{"formula": "amorphous gallium zinc oxide with an atomic Ga:Zn ratio of 1:1", "case": "O atom (bonded to 2 Ga and 1 Zn; 3.27 Å from the defect) at an O vacancy holding two H (charge 0; as two H on metals; the missing O was bonded to 2 Ga and 1 Zn; nearest metals Ga at 1.8 Å, Zn at 1.9 Å, Ga at 2.2 Å, Zn at 3.2 Å and Ga at 3.2 Å)", "xc": "r2SCAN", "remark": "such values missed their lab check; a learned potential made the glass", "¹⁷O quadrupolar coupling constant C_Q [MHz]": 4.90, "EFG asymmetry parameter η": 0.41}
{"formula": "MgCp2 adsorbed on Si(100)-(2×1), with one H on each dimer atom", "case": "coverage 0.85 per nm², intact", "xc": "rev-vdW-DF2//r2SCAN+rVV10", "remark": "not checked against measurements", "binding energy to the surface (negative if bound) [eV]": -0.47}
{"formula": "diffusion of the interstitial O along the Σ3 (111)[1-10] symmetric tilt grain boundary in CsCl-type NiAl", "xc": "r2SCAN", "remark": "not checked against measurements", "migration barrier Em, [1-10] direction [eV]": 1.06, "migration barrier Em, [11-2] direction [eV]": 1.06, "minimum migration barrier over directions, relative to the bulk value [eV]": 1.00, "migration barrier in the easiest direction minus the bulk's, plus the segregation energy [eV]": -0.42}
{"formula": "WSi2", "sg": "I4/mmm", "case": "free-standing 0.59 nm thick (101) film, 6 atomic layers, both faces Si-terminated and cut 0.99 Å above the next W layer, 300 K, current along [1-1-1]", "xc": "RPBE on rescaled r2SCAN geometries", "remark": "not checked against measurements", "ballistic Landauer conductance per unit width at μ − EF = -0.2 eV [G₀/nm]": 5.23, "ballistic Landauer conductance per unit width at μ − EF = -0.1 eV [G₀/nm]": 5.54, "ballistic Landauer conductance per unit width at μ − EF = +0.1 eV [G₀/nm]": 5.12, "ballistic Landauer conductance per unit width at μ − EF = +0.2 eV [G₀/nm]": 3.93}
{"formula": "polar o-ZrO₂ with 6.25% of the cations replaced by Ce", "case": "(111) film, -3% epitaxial strain, one Zr₃₀Ce₂O₆₄ SQS supercell", "xc": "r2SCAN+rVV10", "remark": "not checked against measurements", "lattice parameter a [Å]": 5.213, "unit-cell edge b [Å]": 5.043, "unit-cell dimension along the c axis [Å]": 5.074}
{"formula": "gaseous In(SH)", "case": "name: (sulfanyl)indium", "xc": "ωB97X-D3(BJ)", "Hirshfeld charge on In [e]": 0.30, "Hirshfeld partial charge of the hydrosulfido ligand [e]": -0.30}
{"formula": "low-density non-crystalline InGaZnO₄ (mass density 5.53 g/cm³)", "case": "O atom (bonded to 1 In, 1 Ga and 1 Zn; 3.57 Å from the defect) at interstitial H (charge -1; as H on metal; nearest metals Zn at 1.7 Å, Zn at 1.7 Å, Ga at 3.3 Å, Zn at 3.5 Å and In at 3.7 Å)", "xc": "r2SCAN", "remark": "not checked against measurements; a learned potential made the glass; usually not the lowest form at this charge; without the cell's charged background, about 0.2 eV higher per unit of positive charge; with the core hole its sign may differ", "initial-state O 1s core-level binding energy shift relative to the O average in the defect-free film [eV]": -0.26, "initial-state O 1s core-level shift (CLS) from the same atom's binding energy in the pristine structure [eV]": 0.00}
{"formula": "amorphous indium gallium oxide with an atomic In:Ga ratio of 1:5", "case": "Ga atom (neighbours O at 1.83, 1.85 and 1.90 Å; nearest metal Ga at 3.15 Å; 1.72 Å from the defect) at an O vacancy (charge +1; the missing O was bonded to 3 Ga; nearest metals Ga at 1.7 Å, Ga at 1.8 Å, Ga at 2.3 Å, Ga at 2.7 Å and Ga at 3.4 Å)", "xc": "r2SCAN", "remark": "a learned potential made the glass; the structure isn't a minimum in HSE06; this form is never the stable one in HSE06", "s-projected atomic spin population (PAW sphere) [electrons]": 0.040, "l = 1 projected spin population in the atom's PAW augmentation sphere [electrons]": 0.054, "d spin density integrated over the atom's PAW sphere [electrons]": 0.013}